Calculated properties

Calculations on Ni2AgAuSe8 [C2/m] with PET-OMat-S (machine-learned potential) yield a Hill-averaged shear modulus G_H of 18.28 GPa, a polycrystalline Young's modulus (Hill) of 45.66 GPa, a Poisson's ratio (Voigt–Reuss–Hill average) of 0.249, a longitudinal wave speed c_L in a polycrystal of 2.856 km/s, a polycrystalline transverse sound velocity of 1.651 km/s and a Debye temperature derived from elastic moduli of 195.5 K.

Calculations on ScBiSe3 [P-1] with SevenNet-l3i5 (machine-learned potential) yield a Hill-averaged shear modulus G_H of 12.72 GPa, a polycrystalline Young's modulus (Hill) of 32.67 GPa, a Poisson's ratio (Voigt–Reuss–Hill average) of 0.284, a longitudinal wave speed c_L in a polycrystal of 2.742 km/s, a polycrystalline transverse sound velocity of 1.505 km/s and a Debye temperature derived from elastic moduli of 162.5 K.

Calculations on Pt3Cu3Al2 [Pmmm] with PET-OMat-S (machine-learned potential) yield a Hill-averaged shear modulus G_H of 68.72 GPa, a polycrystalline Young's modulus (Hill) of 182.6 GPa, a Poisson's ratio (Voigt–Reuss–Hill average) of 0.329, a longitudinal wave speed c_L in a polycrystal of 4.636 km/s, a polycrystalline transverse sound velocity of 2.343 km/s and a Debye temperature derived from elastic moduli of 326.3 K.

With MACE-MPA-0 (machine-learned potential), we obtain for CaCdZn2O4 [P3m1] a Hill-averaged shear modulus G_H of 20.16 GPa, a polycrystalline Young's modulus (Hill) of 56.58 GPa, a c11 of 132.4 GPa, a c12 of 78.97 GPa, a c13 of 79.39 GPa and a c33 of 136.6 GPa.

Calculations on Rb2CdSiTe4 [I-42m] with PBEsol yield a Hill-averaged shear modulus G_H of 9.08 GPa, a polycrystalline Young's modulus (Hill) of 23.41 GPa, a c11 of 30.58 GPa, a c12 of 11.76 GPa and a c13 of 8.47 GPa.

Calculations on TiPtNiMg [F-43m] with SevenNet-0 (machine-learned potential) yield a Hill-averaged shear modulus G_H of 28.60 GPa, a polycrystalline Young's modulus (Hill) of 80.62 GPa, a Poisson's ratio (Voigt–Reuss–Hill average) of 0.410, a longitudinal wave speed c_L in a polycrystal of 4.519 km/s, a polycrystalline transverse sound velocity of 1.768 km/s and a Debye temperature derived from elastic moduli of 243.1 K.

With MACE-MPA-0 (machine-learned potential), we obtain for ScRh2Ga4 [R-3m] a Hill-averaged shear modulus G_H of 32.32 GPa, a polycrystalline Young's modulus (Hill) of 88.28 GPa, a c11 of 172.9 GPa, a c12 of 104.7 GPa, a c13 of 63.56 GPa and a c33 of 180.6 GPa.

With MACE-MPA-0 (machine-learned potential), we obtain for In2B6N5P3 [P3m1] a Hill-averaged shear modulus G_H of 37.16 GPa, a polycrystalline Young's modulus (Hill) of 105.1 GPa, a c11 of 243.7 GPa, a c12 of 209.3 GPa, a c13 of 120.1 GPa and a c33 of 470.3 GPa.